Simulation summary

Q: What does LDA give for Y2SiC2N6 (space group C2/m) (remark: doubtful: it includes the strain energy of another functional's geometry)?
A: The enthalpy of mixing ΔH_mix from the C2/m end members Y₂C₃N₆ and Y₂Si₃N₆ is 276.8 meV per atom.